Calculated properties

Te2 Zn1 Zr1 (Amm2) by r2SCAN => resistivity × MFP, worst axis 117 ×10⁻¹⁶ Ω m²
Cu1 Pd5 Ti4 (P4/mmm) by r2SCAN => resistivity × MFP, worst axis 38.6 ×10⁻¹⁶ Ω m²
Sr2Pt3Zn4Sn (P-4m2) by r2SCAN => resistivity × MFP, worst axis 46.9 ×10⁻¹⁶ Ω m²
YbCu2 (P63/mmc) by r2SCAN => resistivity × MFP, worst axis 27.6 ×10⁻¹⁶ Ω m²
Ti3RuIr2 (P4/mmm) by r2SCAN => resistivity × MFP, worst axis 13.6 ×10⁻¹⁶ Ω m²
ScPdAs (P21/m) by r2SCAN => resistivity × MFP, worst axis 234 ×10⁻¹⁶ Ω m²
Sc4 Y1 (I4/mmm) by r2SCAN => resistivity × MFP, worst axis 64.2 ×10⁻¹⁶ Ω m², spin polarization of the current -2 %
Au1 Ca4 Mg3 (P4/mmm) by r2SCAN => resistivity × MFP, worst axis 15.2 ×10⁻¹⁶ Ω m²
Y5In3 (I4/mcm) by r2SCAN => resistivity × MFP, worst axis 64.4 ×10⁻¹⁶ Ω m², spin polarization of the current 13 %
C1 Zn1 Zr3 (Cmcm) by r2SCAN => resistivity × MFP, worst axis 31.2 ×10⁻¹⁶ Ω m²
F8 Li2 Sr1 Y1 (I-4) by r2SCAN => resistivity × MFP, worst axis 180 ×10⁻¹⁶ Ω m², spin polarization of the current -100 %
Ni5Cu2Zn4 (P-1) by r2SCAN => resistivity × MFP, worst axis 10.8 ×10⁻¹⁶ Ω m²